[PBEsol] Pb2TiSnO6 (space group Pmm2), +3.6% shear strain between [010] and [001] (remark: doubtful): hole mass (harmonic mean over directions) = 0.647 m_e
[PBE+D3(BJ)] Al3PAs2 (space group P3m1): hole mass (harmonic mean over directions) = 0.278 m_e, shear modulus (Hill average) = 42.41 GPa, Young's modulus (Hill average) = 107.7 GPa, elastic constant C11 = 143.2 GPa, elastic constant C12 = 50.04 GPa